Calculated properties

TiOF (P2/m) by r²SCAN+U → ΔEf -3.33 eV atom⁻¹
Ta₄Pt₅Zn (P4/mmm) by DFT (r2SCAN) → ΔEf -0.69 eV atom⁻¹
Ti₃Ni₄P₄ (Immm) by DFT (r2SCAN) → ΔEf -0.98 eV atom⁻¹
ZrTi₃Zn (P1̄) by DFT (r2SCAN) → ΔEf -0.06 eV atom⁻¹